First-principles data

1. Rb2K3NaI6 [C2/m, monoclinic]: r2SCAN+rVV10 Na quadrupolar coupling constant CQ (absolute value) 0.228 MHz, position of the highest-frequency peak in the sodium NQR spectrum 0.116 MHz